{"formula": "Sc2InGaO6", "sg": "R3", "xc": "vdW-DF-cx", "CBM effective mass [mₑ]": 0.43}
{"formula": "Pb3Zn3TeS2Se3", "sg": "P31m", "xc": "GLLB-SC", "CBM effective mass [mₑ]": 0.53}
{"formula": "CdSn2ZnO4", "sg": "Imm2", "case": "at p = 1.5 GPa", "xc": "rev-vdW-DF2", "CBM effective mass [mₑ]": 0.78}
{"formula": "Sc2LuAlO6", "sg": "P-6m2", "case": "at p = 6 GPa", "xc": "r2SCAN", "CBM effective mass [mₑ]": 0.58}
{"formula": "AgMg2GaSe4", "sg": "Pmn21", "case": "+3.6% (010) biaxial strain, out-of-plane dimension fixed", "xc": "PBEsol", "CBM effective mass [mₑ]": 0.13}
{"formula": "SnSi4C5", "sg": "Cm", "xc": "PBE", "CBM effective mass [mₑ]": 0.30}
{"formula": "Pb8S3Se5", "sg": "Pm", "case": "+1.6% isotropic strain within the (001) plane", "xc": "PBEsol", "CBM effective mass [mₑ]": 0.12}
{"formula": "Li2SnWO6", "sg": "P4/m", "case": "at 2.5 GPa", "xc": "LAK", "remark": "doubtful", "CBM effective mass [mₑ]": 1.76}